Computed values

Q: What does DD-r²SCANH with spin-orbit coupling give for Y$_{3}$Bi$_{4}$O$_{8}$Cl$_{5}$ in P4mm, tetragonal?
A: The DD-r²SCANH direct–fundamental gap difference E$_{g}$,dir − E$_{g}$ is 1.00 eV.

Q: What does DD-r²SCANH give for ice IX (H$_{2}$O)?
A: The DD-r²SCANH direct–fundamental gap difference E$_{g}$,dir − E$_{g}$ is 0.00 eV.

Task: estimate the DD-r²SCANH with spin-orbit coupling result for RhPSe in P2$_{1}$3, cubic.
Answer: DD-r²SCANH direct–fundamental gap difference E$_{g}$,dir − E$_{g}$ 0.31 eV

Q: What does DD-r²SCANH with spin-orbit coupling give for RbTaF$_{6}$ in R$\bar{3}$, rhombohedral?
A: The DD-r²SCANH direct–fundamental gap difference E$_{g}$,dir − E$_{g}$ is 0.03 eV.

Q: What does DD-r²SCANH with spin-orbit coupling give for Cs3Ca2Br4Cl3 in I4/mmm?
A: The DD-r²SCANH direct–fundamental gap difference E$_{g}$,dir − E$_{g}$ is 0.17 eV.

Q: What does DD-r²SCANH with spin-orbit coupling give for CsLi2Br3 in Immm?
A: The DD-r²SCANH direct–fundamental gap difference E$_{g}$,dir − E$_{g}$ is 0.00 eV.

Task: estimate the DD-r²SCANH with spin-orbit coupling result for Rb$_{2}$AgAuC$_{4}$ in I4/mmm, tetragonal.
Answer: DD-r²SCANH direct–fundamental gap difference E$_{g}$,dir − E$_{g}$ 0.15 eV

Q: What does DD-r²SCANH with spin-orbit coupling give for IrPS in Pca2$_{1}$, orthorhombic?
A: The DD-r²SCANH direct–fundamental gap difference E$_{g}$,dir − E$_{g}$ is 0.76 eV.

Task: estimate the DD-r²SCANH with spin-orbit coupling result for RbAlTe$_{2}$O$_{8}$ in C2/m, monoclinic.
Answer: DD-r²SCANH direct–fundamental gap difference E$_{g}$,dir − E$_{g}$ 0.17 eV

Q: What does DD-r²SCANH with spin-orbit coupling give for orthorhombic BiKP2O7 in Cmcm, orthorhombic?
A: The DD-r²SCANH direct–fundamental gap difference E$_{g}$,dir − E$_{g}$ is 0.25 eV.

Q: What does DD-r²SCANH with spin-orbit coupling give for Ba$_{2}$TaO$_{3}$N in Cmc2$_{1}$, orthorhombic?
A: The DD-r²SCANH direct–fundamental gap difference E$_{g}$,dir − E$_{g}$ is 0.00 eV.

Task: estimate the DD-r²SCANH with spin-orbit coupling result for MgInGaTe$_{4}$ in I$\bar{4}$, tetragonal.
Answer: DD-r²SCANH direct–fundamental gap difference E$_{g}$,dir − E$_{g}$ 0.10 eV